{"formula": "Na2VHO2", "sg": "C2/m", "xc": "r2SCAN+U", "maximum magnetic moment on an individual atom [μB]": 1.54, "μ_0M_s [T]": 0.00, "FM stabilisation energy against the most favourable competing order [meV per magnetic atom]": -31}
{"formula": "NaLuO2", "sg": "R-3m", "case": "temperature: 300", "xc": "r2SCAN meta-GGA", "max. principal κL (300 K, BTE, r2SCAN) [W/(m K)]": 13.80, "mean κ_lat at room temperature with no phonon–isotope scattering (r2SCAN phonon BTE) [W/(m K)]": 10.89, "fractional four-phonon contribution to the inverse lifetime of heat-carrying phonons at room temperature from Boltzmann transport theory at the r2SCAN level [%]": 8.7, "κ-weighted median phonon MFP (r2SCAN, BTE, 300 K) [nm]": 37.3, "lattice thermal conductivity along the a axis at room temperature from the Boltzmann transport equation with r2SCAN [W/(m K)]": 13.80, "r2SCAN lattice thermal conductivity κL in the b direction at room temperature from the phonon Boltzmann equation [W/(m K)]": 13.80}
{"formula": "ZnMoN2", "sg": "P63mc", "xc": "r2SCAN+rVV10", "atomic volume [Å³/atom]": 10.4}
{"formula": "magnesium dimolybdate (MgMo2O7)", "sg": "P21/c, no. 14", "xc": "HSE06 hybrid DFT", "theoretical smallest valence-to-conduction band separation at the same k-point [eV]": 5.31, "ρ [g/cm3]": 3.35, "E_hull (compound itself excluded from the hull) [meV per atom]": 8}
{"formula": "ZrMoGe4", "sg": "P4/mmm, no. 123", "xc": "DFT (PBEsol)", "ΔHf [eV atom⁻¹]": -0.35}
{"formula": "Ta4Be2C5", "sg": "P-3m1, no. 164", "case": "wavelength: 633, thickness: 10", "xc": "r2SCAN, from the optical spectrum", "intraband plasma frequency [eV]": 5.07}
{"formula": "Li2TiS3", "sg": "P-1, no. 2", "xc": "r2SCAN meta-GGA", "ΔHf [eV atom⁻¹]": -1.55}
{"formula": "BiMnO(PO4)", "sg": "P-1, no. 2", "xc": "r2SCAN+U", "maximum magnetic moment on an individual atom [μB]": 4.21, "μ_0M_s [T]": 0.00, "FM stabilisation energy against the most favourable competing order [meV per magnetic atom]": -2.4}
{"formula": "GaAl2Si2As3", "sg": "P63mc, no. 186", "case": "(21-30) surface plane", "xc": "r2SCAN+rVV10", "surface energy γ [J m-2]": 1.12}
{"formula": "Sr7Ag3", "sg": "P63mc, no. 186", "case": "(10-11) surface plane", "xc": "r2SCAN meta-GGA", "surface energy γ [J m-2]": 0.48}
{"formula": "sodium cuprate(III) (NaCuO2)", "sg": "Amm2, no. 38", "case": "temperature: 300", "xc": "Boltzmann equation in PET-MAD, on a structure that the potential relaxed and DFT didn't", "average lattice thermal conductivity at room temperature from the Boltzmann transport equation with a machine-learned potential [W/(m K)]": 13.13, "κph at room temperature along the most thermally conductive direction, from the BTE using a machine learning potential (MLP) [W/(m K)]": 29.54, "min. principal κL (300 K, BTE, MLIP) [W/(m K)]": 3.87, "ratio of maximum to minimum directional lattice thermal conductivity at room temperature from the Boltzmann transport equation with a machine learning interatomic potential": 7.64, "mean phonon thermal conductivity κph at room temperature for isotopically pure material (Boltzmann transport, machine-learned force field) [W/(m K)]": 13.23, "mean frequency-normalised phonon linewidth at room temperature from MLIP-based Boltzmann transport [%]": 2.45}
{"formula": "Ga2VO4", "sg": "Imma, no. 74", "case": "wavelength: 633, thickness: 10", "xc": "r2SCAN meta-GGA", "mean interband contribution to Im ε between 800 and 2500 nm": 1.6}
{"formula": "CrMoSe2S2", "sg": "P-6m2, no. 187", "case": "(11-28) surface plane", "xc": "r2SCAN+rVV10", "surface energy γ [J m-2]": 1.01}
{"formula": "chalcopyrite NaPN2", "sg": "I-42d", "xc": "r2SCAN meta-GGA", "theoretical energy band gap [eV]": 5.30}
{"formula": "BeS2", "sg": "Pa-3", "xc": "r2SCAN meta-GGA", "rigidity modulus [GPa]": 65, "elastic modulus (E) [GPa]": 158}
{"formula": "Zn2PdPt2O8", "sg": "C2/m", "xc": "HSE06 hybrid DFT", "theoretical energy band gap [eV]": 0.96}